First-principles data

r2SCAN on HSE06 geometries gives the S–P complex (S_O–P_Si) in quartz (SiO₂) in P3₂21 (charge 0, spin 1/2, about C1 symmetry, nucleus: O with 2 Si at 1.61 Å, 4.81 Å from the atom with the most spin) (remark: this charge is never the stable one; in a test radical the isotropic part was over 25% off the all-electron value) a ¹⁷O Fermi contact term of -10.1 MHz and an anisotropic ¹⁷O hyperfine coupling constant b (A∥ = a + 2b) of -1.78 MHz. PBEsol on HSE06 geometries predicts that Y on Hf's site next to a vacancy of O in HfO2 in Pca21 (charge +2, spin 1/2, on the O site with 3 Hf at a mean 2.10 Å, about C1 symmetry, nucleus: O with 2 Hf at 2.11 to 2.13 Å, 1 O at 2.30 Å and 1 Y at 2.34 Å, with the most spin) (remark: the electron may be partly the host's own) has a ¹⁷O Fermi contact term of -31.8 MHz, an anisotropic ¹⁷O hyperfine coupling constant b (A∥ = a + 2b) of -68.6 MHz, a ¹⁷O quadrupole coupling constant of -6.70 MHz and a Voronoi atomic spin population ρ of 0.449 electrons. DD-PBE0 on HSE06 geometries gives an Y substitutional on Hf (Y_Hf) in zircon-type HfSiO₄ (charge 0, spin 1/2, about C1 symmetry, nucleus: O with 1 Si at 1.60 Å, 1 Hf at 2.14 Å and 1 Y at 2.36 Å, 2.45 Å from the atom with the most spin) (remark: the defect's images may have set the spin's place) a ¹⁷O Fermi contact term of -4.02 MHz, an anisotropic ¹⁷O hyperfine coupling constant b (A∥ = a + 2b) of -12.9 MHz, a ¹⁷O quadrupole coupling constant of 3.63 MHz and a Voronoi atomic spin population ρ of 0.071 electrons. DD-PBE0 on HSE06 geometries predicts that the N–Li complex (N_O–Li_Ga) in beta-Ga₂O₃ in C2/m (charge +1, spin 1, on the Ga site with 4 O at a mean 1.84 Å and the O site with 3 Ga at a mean 1.91 Å, about C1 symmetry, nucleus: O with 1 N at 1.27 Å, 1 Li at 1.92 Å and 1 Ga at 1.99 Å, 1.27 Å from the atom with the most spin) has a ¹⁷O Fermi contact term of -24.0 MHz, an anisotropic ¹⁷O hyperfine coupling constant b (A∥ = a + 2b) of 18.3 MHz, a ¹⁷O quadrupole coupling constant of -9.16 MHz and a Voronoi atomic spin population ρ of 0.396 electrons. r2SCAN on HSE06 geometries predicts that the vacancy–F complex (V_Mg–F_O) in rock-salt MgO (charge 0, spin 1/2, about C4v symmetry, nucleus: O with 5 Mg at 2.01 to 2.06 Å, 3.06 Å from the atom with the most spin, mean of 4 alike) (remark: HSE06, which gave the structure, may spread the hole too far; in a test radical the isotropic part was over 25% off the all-electron value) has a ¹⁷O Fermi contact term of -4.62 MHz and an anisotropic ¹⁷O hyperfine coupling constant b (A∥ = a + 2b) of -6.96 MHz. HSE predicts that a Se substitutional on O (Se_O) in monoclinic ZrO₂ in P2₁/c (charge +3, spin 1/2, on the O site with 3 Zr at a mean 2.09 Å, about C1 symmetry, nucleus: O with 4 Zr at 2.11 to 2.33 Å, 3.07 Å from the atom with the most spin) (remark: this charge is never the stable one) has a ¹⁷O Fermi contact term of -4.41 MHz, an anisotropic ¹⁷O hyperfine coupling constant b (A∥ = a + 2b) of -2.24 MHz, a ¹⁷O quadrupole coupling constant of -0.94 MHz, an electric field gradient asymmetry parameter of 0.21, a Voronoi atomic spin population ρ of 0.017 electrons and a s contribution to the site's PAW-sphere spin magnetisation of 0.001 electrons. r2SCAN on HSE06 geometries gives the Ge–C complex (Ge_Al–C_O) in α-Al₂O₃ (charge +1, spin 1, about C1 symmetry, nucleus: O with 4 Al at 1.86 to 2.00 Å, 2.65 Å from the atom with the most spin) (remark: in a test radical the isotropic part was over 25% off the all-electron value) a ¹⁷O Fermi contact term of -10.6 MHz and an anisotropic ¹⁷O hyperfine coupling constant b (A∥ = a + 2b) of -5.21 MHz. r2SCAN on HSE06 geometries predicts that a Zn substitutional on Y (Zn_Y) in cubic Y₂O₃ in Ia-3 (charge +2, spin 3/2, on the Y site with 6 O at a mean 2.28 Å, about C3 symmetry, nucleus: O with 4 Y at 2.24 to 2.35 Å, 2.73 Å from the atom with the most spin, mean of 3 alike) (remark: a lower, rearranged state exists; the ground state is unsure; in a test radical the isotropic part was over 25% off the all-electron value) has a ¹⁷O Fermi contact term of -5.46 MHz and an anisotropic ¹⁷O hyperfine coupling constant b (A∥ = a + 2b) of -5.82 MHz. r2SCAN on HSE06 geometries predicts that a C substitutional on O (C_O) in bixbyite In₂O₃ (charge +3, spin 1/2, about C1 symmetry, nucleus: O with 4 In at 2.16 to 2.24 Å, 3.35 Å from the atom with the most spin) (remark: this charge is never the stable one; in a test radical the isotropic part was over 25% off the all-electron value) has a ¹⁷O Fermi contact term of -50.7 MHz and an anisotropic ¹⁷O hyperfine coupling constant b (A∥ = a + 2b) of -7.85 MHz. DD-PBE0 on HSE06 geometries predicts that La on Zr's site next to Ta on Hf's site in HfZrO4 in Pc (polar orthorhombic phase, Hf and Zr in alternate (001) planes, charge +1, spin 1/2, about C1 symmetry, nucleus: O with 1 O at 2.07 Å, 1 Hf at 2.08 Å, 1 Zr at 2.12 Å and 1 La at 2.32 Å, with the most spin) (remark: a lower, rearranged state exists) has a ¹⁷O Fermi contact term of -55.7 MHz, an anisotropic ¹⁷O hyperfine coupling constant b (A∥ = a + 2b) of -84.9 MHz, a ¹⁷O quadrupole coupling constant of -8.80 MHz and a Voronoi atomic spin population ρ of 0.517 electrons. r2SCAN on HSE06 geometries predicts that the vacancy–S complex (V_O–S_O) in wurtzite ZnO (charge +1, spin 1/2, about Cs symmetry, nucleus: O with 4 Zn at 1.94 to 1.99 Å, 4.73 Å from the atom with the most spin, mean of 2 alike) (remark: this charge is never the stable one; in a test radical the isotropic part was over 25% off the all-electron value) has a ¹⁷O Fermi contact term of -13.9 MHz and an anisotropic ¹⁷O hyperfine coupling constant b (A∥ = a + 2b) of -3.75 MHz.